With PBEsol ΔSCF on HSE06 geometries, we obtain for a Si atom (bonded to 3 C at 1.97 to 2.01 Å; 3.0 Å from the defect's centre; 0.5 Å into the 4H-SiC from the interface at the Si face (0001) of 4H-SiC) at an O vacancy with added H (charge -1; 1.6 Å into the amorphous SiO2 from the interface at the Si face (0001) of 4H-SiC) in a stack of nitrided SiO$_2$ on the 4H-SiC{0001} faces (remark: atoms' shifts narrowly missed their lab check; one small model of the interface; a lower structure may be missing; the frozen core made Si's shifts 12% too large in test molecules) a Si 2p binding energy shift with respect to the same atom without the defect of -2.35 eV, a Si 2p binding-energy shift excluding final-state screening, vs. the same atom with no defect of -1.92 eV and a ΔE$_B$^final(Si 2p), screening term only, vs. the same atom without the defect of -0.43 eV.

Calculations on a Si atom (bonded to 1 H at 1.50 Å, 1 O at 1.73 Å and 3 Si at 2.35 to 2.53 Å; bonded to the added H; 0.6 Å into the Si from the interface) at a regular Si-Si bond with added H (charge -1; 0.3 Å into the amorphous SiO2 from the interface) in a stack of SiO2 on Si(001) with PBEsol ΔSCF on HSE06 geometries (remark: atoms' shifts narrowly missed their lab check; one small model of the interface; the passivant doesn't stay bonded at the defect; the frozen core made Si's shifts 12% too large in test molecules) yield a Si 2p binding energy shift with respect to the same atom without the defect of -0.81 eV, a Si 2p binding-energy shift excluding final-state screening, vs. the same atom with no defect of -0.82 eV and a ΔE$_B$^final(Si 2p), screening term only, vs. the same atom without the defect of 0.01 eV.